At the DFT-HSE06 level, trigonal Ca1 Ir2 O6 [P-31m, trigonal] shows an electronic DOS in a window of about ±0.2 eV centered on the Fermi energy of 0.304 states/eV per atom, a spin polarization near the Fermi level of -100 % and a largest on-site spin moment of 0.931 Bohr magnetons.
At the r2SCAN+SOC level, trigonal Ir7 Rh2 [P-31m, trigonal] shows an electronic DOS in a window of about ±0.2 eV centered on the Fermi energy of 0.965 states/eV per atom.
According to N12, the (11-20) face of rhombohedral Cu3 Pt1 [R-3m, rhombohedral] (6.6 Å film) (remark: doubtful: the k-mesh, or the interpolation on it, may be too coarse) has an electronic DOS in a window of about ±0.2 eV centered on the Fermi energy of 0.477 states/eV per atom.
According to HSEsol, a (100)-oriented slab of Cu1 Ga1 Ir1 Zn1 (about 10 Å thick) has an electronic DOS in a window of about ±0.2 eV centered on the Fermi energy of 0.223 states/eV per atom.